Simulation summary

At the DFT (r2SCAN) level, the lanthanum osmium boride LaOs₂B₂ [No. 70] shows an energy of formation of -0.52 eV per atom.
At the DFT (r2SCAN) level, a (0 0 1)-oriented surface of silver antimonide Ag₃Sb [No. 59] shows a surface energy of 0.46 J/m².
At the r2SCAN+rVV10 level, CuInTe2 [I-42d] shows a net moment of 0.00 μB per atom.
According to r2SCAN+rVV10, a (0 0 1)-oriented surface of lanthanum nickel antimonide La₂NiSb [No. 62] has a surface energy of 1.01 J/m².
At the spin-polarised PBE level, a Σ5(210) Fe bicrystal with B and Y at the boundary shows a boundary energy of -2.46 J/m², a segregation energy of -2.31 eV per solute, a segregation energy of the least bound solute of -1.89 eV and a boundary expansion of 1.42 Å.
At the r2SCAN+rVV10 level, Cs2IBr [P4/mmm] shows an energy of formation of -1.92 eV per atom.
According to r2SCAN+rVV10, a (0 0 1)-oriented surface of nickel titanium sulfide NiTi₂S₄ [No. 12] has a work function of 4.70 eV.
At the r2SCAN+rVV10 level, 1T-ZrTe₂ [No. 164] shows an exfoliation energy of 21.0 meV/Å² and an exfoliation energy without the dispersion term of 5.5 meV/Å².
At the DFT (PBEsol) level, the sodium cadmium sulfide Na₆CdS₄ [No. 186] shows a density of 2.54 g/cm³.
At the VASP (PBEsol, Makov-Payne) level, threefold vacancy beside Sn and Ti in polar HfO2 at Δμ(O) = −3 eV shows a depth of the first electron of 2.58 eV, an optical depth of the first electron of 3.76 eV and a binding energy of 0.665 eV.
At the DFT (r2SCAN) level, LaAuO2 [R-3m] shows a volume of 19.4 Å³ per atom.
At the hybrid DFT (HSE06) level, cubic perovskite RbPaO₃ shows a computed band gap of 4.97 eV.